Calculated properties

- one calcium atom on an unsupported 1T-phase HfSe₂ monolayer with one selenium vacancy on the upper side: HSE06+rVV10 on r2SCAN+rVV10 geometries (remark: the same calculation in r2SCAN+rVV10 missed its lab check; may not be converged) ΔE_TS for atom permeation, referenced to the gas-phase atom 0.22 eV, energy relative to an adatom on the pristine sheet at the transition state for passing through 3.31 eV
- BAs (F-43m) with a substitutional germanium concentration of 2.3×10²¹ cm⁻³ (6.25% of the boron sublattice), neutral dopants on a regular lattice, r2SCAN cell of the dopant-free crystal, SOC off: LAK on r2SCAN geometries (remark: the same calculation in HSE06 missed its lab check; the Fermi level is uncertain) Fermi level position with respect to the valence band edge (E_F − E_v) 1.987 eV
- α-AlF₃(011̄2) at its sixfold-coordinated site, reaction Al* + 3 F* + 2 iPrOH(g) → Al vacancy + AlF(OiPr)2(g) + 2 HF(g) at a top Al atom (originally bonded to 6 F), 1.92 nm² surface cell: r2SCAN+rVV10 (remark: this method missed its lab check on which materials etch) net reaction energy per atom removed 6.72 eV
- homogeneous gas-phase protolytic reaction between SiH₂IOCH₃ and CH₃OH producing SiH₂(OCH₃)₂ and HI: transition-state theory with Eckart tunneling on PW6B95-D3(BJ)//ωB97X-D3(BJ) (remark: the same calculation in ωB97M-V missed its lab check on rates) common logarithm of the high-pressure limiting rate coefficient in cm³ molecule⁻¹ s⁻¹ at 100 °C -20.6, common logarithm of the high-pressure limiting rate coefficient in cm³ molecule⁻¹ s⁻¹ at 200 °C -19.4, common logarithm of the high-pressure limiting rate coefficient in cm³ molecule⁻¹ s⁻¹ at 300 °C -18.6, common logarithm of the high-pressure limiting rate coefficient in cm³ molecule⁻¹ s⁻¹ at 400 °C -18.0
- molybdenum (#229), Pt randomly substituted for Mo, concentration of 3.0 per 100 host sites, no thermal vibrations, isotropic average: LDA + Kubo-Greenwood on PBEsol geometries residual resistivity ρ_0 19.3 μΩ-cm, residual electrical resistivity normalized by defect concentration 6.4 μΩ cm per % of sites
- baddeleyite (zirconium oxide), Ga_Zr–N_O, lowest-energy structure taken separately for each charge: DFT-HSE06 (remark: not checked against measurements) Ω_rel for q = +4 with E_F at the valence-band maximum 8.8 Å³, relaxation volume at charge +4, Fermi level at the bottom of the conduction band 6.5 Å³, rate of change of the formation energy with equibiaxial tensile strain in (001), charge +4, Fermi level at the top of the valence band -47 meV/%, ∂E_form/∂ε for [100] uniaxial loading with free lateral relaxation, tensile strain positive, charge +4, Fermi energy at the VBM 49 meV/%
- gallium(III) arsenide (#216), ordered Al-for-Ga substitution (1 per 8 Ga sites), Ga₇AlAs₈ (F4̄3m), uncharged cell, pure shear stress on (111) along [112̄], other stresses zero: DFT-r2SCAN (remark: not checked against measurements; another distortion may set in much earlier; earlier instabilities weren't tested) theoretical shear strength at the first true-stress peak 6.40 GPa, engineering shear strain γ_m corresponding to the stress maximum 42 %, Δτ_ideal/τ_ideal(pure host) 0.7 %
- boron nitride (#186), wurtzite, (0001)[11̄00] shear, all other stress components relaxed: DFT-r2SCAN (remark: past the first instability in r2SCAN) min. phonon freq. (28% shear strain, small-supercell q-points, excl. Γ acoustic modes, imaginary if < 0) 4.63 THz
- monoclinic (P21/c) ZrO2 with Al on 6.25% of the cation sites and compensating vacancies on 1.56% of the O sites, with the dopants filling adjacent cation planes in turn, normal to the polar phase's c axis, stress-free, Zr30Al2O63 cell: r2SCAN+rVV10 (remark: not checked against measurements) smallest of the three pseudocubic lattice parameters 5.127 angstrom, pseudocubic lattice parameter b_pc, with a_pc ≤ b_pc ≤ c_pc 5.186 angstrom, max(a_pc, b_pc, c_pc) 5.313 angstrom
- the transition state of the gas-phase protolysis SiHCl2N(CH3)2 + HCl → SiCl3N(CH3)2 + H2, singlet path: ωB97X-D3(BJ) r_H–H (bond being formed) 0.90 angstrom, MBO of the forming H–H bond 0.48
- Si–O bond cleavage in Si(OSiH₃)₂(OH)-OH (SiO₂ cluster model) by HO₂⁻ in aqueous solution with the anion's O–O bond left intact, 3 additional explicit water molecules, 1 M etchant, associative mechanism: LC-ωPBE-D3(BJ)/SMD//B3LYP-D4 (remark: this method missed its lab check; the change with temperature is unreliable) log10 of the Eyring rate constant per bond (s⁻¹) at 80 °C and 1 M etchant 2.6
- metallic lead (#225), cleavage along the (100) plane, interlayer spacing 2.50 Å at the cleavage plane: DFT-r2SCAN energy per unit area to pull the two half-crystals rigidly apart by 1.05 Å 0.367 J/m^2, energy per unit area to pull the two half-crystals rigidly apart by 1.4 Å 0.495 J/m^2, energy per unit area to pull the two half-crystals rigidly apart by 1.9 Å 0.624 J/m^2, energy per unit area to pull the two half-crystals rigidly apart by 2.6 Å 0.726 J/m^2, energy per unit area to pull the two half-crystals rigidly apart by 3.6 Å 0.784 J/m^2, energy per unit area to pull the two halves far apart without relaxation 0.807 J/m^2
- GaP (F-43m), interstitial Li at the Ga core of the Lomer edge dislocation, Burgers vector 1/2⟨110⟩, line along ⟨110⟩, glide plane (001), core structure: 5/7 ring, one defect per 15.4 Å of line: HSE06 on r2SCAN geometries (remark: the same calculation in r2SCAN missed its lab check in Si; includes the potential of a charged line, which depends on the cell; the crystal between the cell's cores is strongly sheared) defect–dislocation binding energy for q = +1, positive for attraction 0.81 eV
- homogeneous gas-phase protolytic reaction between Mo(NH₂)Cl₄ and NH₃ producing Mo(NH₂)₂Cl₃ and HCl: transition-state theory with Eckart tunneling on ωB97M-V//ωB97X-D3(BJ) (remark: this method missed its lab check on rates) log10 of the fraction of collisions leading to reaction at 100 °C (high-pressure limit) -8.5, log10 of the fraction of collisions leading to reaction at 200 °C (high-pressure limit) -7.7, log10 of the fraction of collisions leading to reaction at 300 °C (high-pressure limit) -7.1, log10 of the fraction of collisions leading to reaction at 400 °C (high-pressure limit) -6.7
- Zn4SeS3 (P-43m), Ru on Zn's site, an ordered alloy: DFT-r2SCAN (remark: the spin is unsure) number of unpaired electrons (q = +2) 0.0, number of unpaired electrons (q = +1) 1, number of unpaired electrons (q = -1) 3, m_loc(Ru), q = +1, PAW-sphere projection 0.68 μ_B, m_loc(Ru), q = -1, PAW-sphere projection 2.23 μ_B
- layered hexagonal GaN co-doped with 25 cat% Be and 25 cat% Sn, held flat, 0 GPa, Ga₂₄Be₁₂Sn₁₂N₄₈ quasirandom supercell, single configuration: HSE06 on r2SCAN+rVV10 geometries (remark: this method missed its lab check) calculated bandgap energy (counting any defect levels) 1.30 eV
- Ga_As centre near the interface of Al₂O₃-capped In₀.₅Ga₀.₅As(110), interface 1 (Al₂O₃ on the upper (110) face of In₀.₅Ga₀.₅As), 5.1 Å into In₀.₅Ga₀.₅As, bonded to 2 Ga + 2 In: HISS (remark: one site in one model; the same calculation in HSE06 missed its lab check) (+1/0) charge transition level above the VBM of In₀.₅Ga₀.₅As 0.02 eV, (0/-1) charge transition level above the VBM of In₀.₅Ga₀.₅As 0.36 eV, (-1/-2) charge transition level above the VBM of In₀.₅Ga₀.₅As 0.73 eV
- gaseous cyclohexanone: G0W0@ωB97X-D3(BJ)//ωB97X-D3(BJ) negative of the energy of occupied level 1 relative to vacuum, counted from the highest, degenerate levels grouped 9.5 eV, negative of the energy of occupied level 2 relative to vacuum, counted from the highest, degenerate levels grouped 11.9 eV, negative of the energy of occupied level 3 relative to vacuum, counted from the highest, degenerate levels grouped 12.2 eV, negative of the energy of occupied level 4 relative to vacuum, counted from the highest, degenerate levels grouped 12.9 eV, negative of the energy of occupied level 5 relative to vacuum, counted from the highest, degenerate levels grouped 13.0 eV, negative of the energy of occupied level 6 relative to vacuum, counted from the highest, degenerate levels grouped 13.9 eV
- hydroxylated wurtzite ZnO(0001) surface with 5.6 OH per nm² in bridge sites, C atom (in C5H14NOSn; bonded to H, 2 C and Sn) of the adsorbed product of the step O-Sn(iPr)(NMe2)2* + H2O → O-Sn(iPr)(NMe2)(OH)* + HNMe2 (earlier: Sn(iPr)(NMe2)3 binds at O-H and loses NMe2 as HNMe2), 0.92 nm⁻² coverage: r2SCAN ΔSCF on r2SCAN+rVV10 geometries (remark: not checked against measurements; the slab has an unscreened polarization field; the product may have lower forms) core-level C 1s binding-energy shift (relative to C bonded to H, 2 C and Sn in gaseous Sn(iPr)(NMe2)3) -2.23 eV, initial-state part of the C 1s shift (relative to C bonded to H, 2 C and Sn in gaseous Sn(iPr)(NMe2)3) -1.32 eV, final-state (screening) part of the C 1s shift (relative to C bonded to H, 2 C and Sn in gaseous Sn(iPr)(NMe2)3) -0.91 eV
- N_O near the a-Al₂O₃/a-InGaZnO₄ interface, z = 1.4 Å into a-Al₂O₃ (z = 0 at interface 2), bonding neighbors: 3 Al: HISS (remark: one site in one model; a metastable level in HSE06; the same calculation in HSE06 missed its lab check) thermodynamic charge-state transition energy (+1/0) measured from the valence band top of amorphous InGaZnO₄ 1.04 eV
- Pd(111) + 3.8 Cl/nm² (adsorbed on the bare surface), removal of one surface atom as PdCl2(g), 0.79 nm² surface cell: r2SCAN+rVV10 (remark: not checked against measurements; an upper bound; its electronic state is in doubt; r2SCAN+rVV10's magnetism here may be an artefact) ΔE_removal at the most favorable site found, with any ligands drawn from the surface 6.04 eV
- cubic BAs (F-43m), Cu on B's site, charge -2: HSE06 (partly with r2SCAN force constants) + T-matrix (remark: not checked against measurements) ν_res, lowest resonant scattering frequency of phonons, sharp or broad, from phase shifts 3.5 THz
- sphalerite-structure AlN:(Li,Ti) with 8.33 at.% Li and 16.7 at.% Ti relative to all cations, 0 GPa, Al₃₆Ti₈Li₄N₄₈ quasirandom supercell, single configuration: r2SCAN+rVV10 effective coordination number around Al 3.9, mean Al bond length 1.891 angstrom, effective coordination number around Li 3.7, mean Li bond length 2.028 angstrom, effective coordination number around Ti 3.8, mean Ti bond length 1.912 angstrom
- rutile TiO2 (P42/mnm), Tc on Ti's site, charge -2, spin 3/2, about Cs symmetry, nucleus: Ti with 6 O at 2.00 to 2.03 Å, 3.58 Å from the atom with the most spin: DD-PBE0 on HSE06 geometries (remark: not checked against measurements; this charge is never the stable one) e²qQ/h of ⁴⁷Ti 25.7 MHz
- the gas-phase ion-pair formation e⁻ + HfCl2(NMe2) → HfCl2⁻ + NMe2⁺ (rearranged) + e⁻: r2SCAN-D4//ωB97X-D3(BJ) (remark: not checked against measurements) thermochemical onset at 0 K 8.91 eV
- luzonite Ga₀.₇₅Al₀.₂₅As (#215), Ag_Ga, alloy with ordered site occupancies: DFT-HSE06 (remark: less sure for a partly filled d or f shell) acceptor ionization energy (0/-1) 0.38 eV, transition level ε(0/-1) measured down from the CBM 1.30 eV, transition level ε(-1/-2) measured from the VBM 0.75 eV, transition level ε(-1/-2) measured down from the CBM 0.92 eV
- α-cristobalite SiO₂(101) surface with 4.9 single silanol groups per nm², surface O atom (bonded to Si, and to W of the adsorbate; 0.1 Å above the adsorbate-free surface's top heavy atom) beside the adsorbed product of the step O-WF5* + H2O2 → O-WF4(OOH)* + HF (earlier: WF6 binds at O-H and loses F as HF), 0.61 nm⁻² coverage: r2SCAN on r2SCAN+rVV10 geometries (remark: the product may have lower forms) net Bader charge of the oxygen atom in the ground state -1.29 e, Bader charge of O with the core hole (hole charge included) -0.79 e
- nickel monoaluminide (#221), interstitial hydrogen paired with off-centre substitutional oxygen on the nickel site, CsCl-type, 108 sites, 2.43 Å separation, no host atom shared as a neighbour, H surrounded by 1 Ni, O by 4 Al and 1 Ni: PBEsol on rescaled r2SCAN geometries (remark: not checked against measurements; the lone H has another site of nearly the same energy; may include binding to the vacancy beside O) E_b (positive if bound) 0.358 eV
- adlayer of atomic Cu on Al/Cu-terminated η2-CuAl(001) (axes b < c < a), surface cell area 1.23 nm²: rev-vdW-DF2 work function at an adsorbate density of 0.8 nm⁻² 4.26 eV, adsorbate Bader charge, averaged over the adlayer, at 0.8 adsorbates/nm² -0.80 e, work function at an adsorbate density of 8.1 nm⁻² 4.90 eV, adsorbate Bader charge, averaged over the adlayer, at 8.1 adsorbates/nm² -0.54 e, work function at an adsorbate density of 20.3 nm⁻² 4.79 eV, adsorbate Bader charge, averaged over the adlayer, at 20.3 adsorbates/nm² -0.21 e
- Ge(100)-(2×1), with one SH and one H on each dimer, and every SH on the same side of the row, band of the S-H stretch of SH bonded to Ge (one mode per cell) at the reacting site before the step S-H* + SiMe3(NMe2) → S-SiMe3* + HNMe2, 1.3 nm² cell: r2SCAN+rVV10 (remark: not checked against measurements) out-of-plane IR intensity per cell 0.0 km/mol
- SiH3SiH2 adsorbed on Ru(10-15) precovered with 2.4 Me-amd per nm², 1.69 nm² cell, Me-amd: N,N'-dimethylacetamidinate: rev-vdW-DF2 (remark: an adsorbate has partly split; an adsorbed state may be short-lived) net atoms-in-molecules (AIM) charge of the adsorbate 0.30 e, ΔWF on adsorption -0.07 eV, wavenumber of the stiffest harmonic adsorbate mode 2053 1/cm
- reaction Cu(CF3C(O)CC(CF3)O)(hfac)* → Cu(hfac)* + CF3C(O)CC(CF3)O* on Al/Cu-terminated θ-CuAl2(101), hfac: hexafluoroacetylacetonate: harmonic transition-state theory on rev-vdW-DF2 (remark: this method missed its lab check on barriers) log10 k_b (s⁻¹ per site, unit coverages) at 300 °C -3.8